We ran SevenNet-0+D3(BJ) (machine-learned potential) on monoclinic Ag1 La1 Se1 Te1 [No. 14] and found that its formation energy is -1.27 eV per atom.

We ran SCAN on MgZn3Se4 [Cm] (remark: doubtful: it includes the strain energy of another functional's geometry) and found that its formation energy is -0.93 eV per atom.

We ran MACE-MPA-0 (machine-learned potential) on hexagonal TiMoRu6 intermetallic [No. 187] and found that its formation energy is -0.14 eV per atom.

We ran PBE+D3(BJ) on monoclinic Ag1 As1 H4 O4 [No. 10] and found that its formation energy is -0.72 eV per atom.

When orthorhombic Cu6SnSb (copper tin antimonide) [No. 25] is calculated with r2SCAN (remark: doubtful: it includes the strain energy of another functional's geometry), the formation energy is 0.06 eV per atom.

When SnGeO2 [P4mm] is calculated with rVV10, the formation energy is -1.34 eV per atom.

When rhombohedral C2 Ge1 Sc4 [No. 160] is calculated with rev-vdW-DF2, the formation energy is -0.29 eV per atom.

When monoclinic Ru2Co2NiSi10 (ruthenium cobalt nickel silicide) [No. 8] is calculated with BLYP (remark: doubtful: it includes the strain energy of another functional's geometry), the formation energy is -0.10 eV per atom.